DFT results

## BeO2 (#205), biaxial ε_∥ = +1%, (001) plane
B1WC results
calculated smallest direct gap: 6.267 eV